DFT results

ZrAuGa in P-6m2, (11-20) surface plane, 6.5 Å film
functional: hybrid DFT (HSE06)
calculated energy band gap: 0.0 eV

ordered Mg$_{0.75}$Zn$_{0.25}$O in P4/nmm, (100) surface plane, 7.5 Å film
functional: hybrid DFT (HSE06)
calculated energy band gap: 2.5 eV

Ni$_{3}$Si$_{4}$ in R-3m, (11-20) surface plane, 3.6 Å film
functional: DFT (r2SCAN)
calculated energy band gap: 0.0 eV

Li$_{2}$CdSb, (110)-oriented film, about 7 Å thick, with Tl for the outermost Cd
functional: hybrid DFT (HSE06)
calculated energy band gap: 0.0 eV

rock-salt InAs in Fm-3m, (110) surface, 8.0 Å film
functional: DFT-LDA
calculated energy band gap: 0.0 eV
experiment: bulk InAs (phase not stated): band gap = 0.36 eV (typical value)

Sn2Ge3C in P3m1, (11-20) surface, 7.9 Å film
functional: hybrid DFT (HSE06)
calculated energy band gap: 0.4 eV

Ca$_{4}$MgS$_{5}$ in Immm
functional: hybrid DFT (HSE06)
calculated energy band gap: 3.5 eV

LiRuO2 in Pnnm
functional: DFT (r2SCAN)
calculated energy band gap: 0.0 eV